{"formula": "ZnCdP4", "sg": "Pc", "xc": "DFT (r2SCAN)", "mean interatomic distance between cadmium and its 4 nearest neighbouring atoms [Å]": 2.554, "mean interatomic distance between zinc and its 4 nearest neighbouring atoms [Å]": 2.410}
{"formula": "PbCd3TeSSe2", "sg": "Cm", "xc": "DFT (r2SCAN)", "mean interatomic distance between cadmium and its 4 nearest neighbouring atoms [Å]": 2.691}